Computed values

| crystal | space group | method | result |
|---|---|---|---|
| HfNiGa | P-6m2 | PBE | density 10.69 g/cm³; cohesive energy 5.13 eV/atom; states at Fermi level 0.64 per eV per atom |
| TlAsS2 | R-3m | PBE | formation energy -0.2 eV/atom |